Computed values

Ta2WV2 (R-3m), in the V2WMo2 lattice; DFT (r2SCAN); mean distance to the nearest neighbour: 2.636 Å; mean distance from the Ta site to its 8 nearest neighbours: 2.678 Å
ordered Sn0.8Ge0.2Te (I4), strained +1.12% in shear between [100] and [001]; DFT (r2SCAN); mean distance to the nearest neighbour: 2.969 Å; shortest distance from Ge to its first shell of neighbours: 2.797 Å; longest distance from Ge to its first shell of neighbours: 3.264 Å
mercurous fluoride (I4/mmm); r2SCAN+rVV10 (remark: doubtful: two programs disagree under rVV10); mean distance to the nearest neighbour: 2.155 Å
B4N2PAs (R3m), uniaxial ε_[0001] = -1.5%, ε_⊥ = 0; hybrid DFT (HSE06); mean distance to the nearest neighbour: 1.695 Å; shortest distance from As to its first shell of neighbours: 1.891 Å; longest distance from As to its first shell of neighbours: 2.025 Å
CuIr2Y2 (Immm), in the Y2Ir2Ag lattice; DFT (r2SCAN); mean distance to the nearest neighbour: 2.719 Å; mean distance from the Cu site to its 4 nearest neighbours: 2.743 Å
PdPtTiY (F-43m), in the YScPtPd lattice; DFT (r2SCAN); mean distance to the nearest neighbour: 2.939 Å; mean distance from the Ti site to its 8 nearest neighbours: 2.939 Å
RbCN (Cc), in the KCN lattice; DFT-PBEsol; mean distance to the nearest neighbour: 1.741 Å; mean distance from the Rb site to its 6 nearest neighbours: 2.964 Å
Cu4P (I4/m), in the Cu4As lattice; DFT-PBEsol; mean distance to the nearest neighbour: 2.533 Å; mean distance from the P site to its 12 nearest neighbours: 2.593 Å
MgZn2S3 (I-4m2), +1.5% shear strain between [001] and [110]; DFT (r2SCAN); mean distance to the nearest neighbour: 2.355 Å; shortest distance from S to its first shell of neighbours: 2.340 Å; longest distance from S to its first shell of neighbours: 2.430 Å
BeMgGe2As4 (I-4), in the MgBeSi2As4 lattice; DFT (r2SCAN); mean distance to the nearest neighbour: 2.329 Å; mean distance from the Ge site to its 4 nearest neighbours: 2.415 Å
NiCu3 (P63/mmc), in the Cu3Al lattice; DFT (r2SCAN); mean distance to the nearest neighbour: 2.559 Å; mean distance from the Ni site to its 12 nearest neighbours: 2.571 Å
Rb2GeF6 (Fm-3m), on the lattice of Cs2GeF6; DFT (r2SCAN); mean distance to the nearest neighbour: 2.123 Å; mean distance from the Rb site to its 12 nearest neighbours: 3.195 Å
Al2Li2SeTe3 (P3m1), in the In2Al2SeTe3 lattice; rVV10; mean distance to the nearest neighbour: 2.722 Å; mean distance from the Li site to its 4 nearest neighbours: 2.726 Å
Ga4PAs2Sb (R3m), on the lattice of In4PAs2Sb; DFT (r2SCAN); mean distance to the nearest neighbour: 2.619 Å; mean distance from the Ga site to its 4 nearest neighbours: 2.674 Å
AgSrBa2 (P4mm), in the Ba2SrZn lattice; DFT-PBEsol; mean distance to the nearest neighbour: 3.542 Å; mean distance from the Ag site to its 8 nearest neighbours: 3.400 Å
Al2S2Se (I41md), in the Ga2S2Se lattice; DFT (r2SCAN); mean distance to the nearest neighbour: 2.292 Å; mean distance from the Al site to its 4 nearest neighbours: 2.312 Å